First-principles data

With GGA-PBEsol, we obtain for the Si_C defect in a sheet of CoC₄N₂H₄Cl₂ (site fraction 1/8) (remark: doubtful: the cell isn't fully relaxed) a total spin moment per cell of 2 Bohr magnetons and a maximum spin magnetic moment on a single atom of 0.873 Bohr magnetons.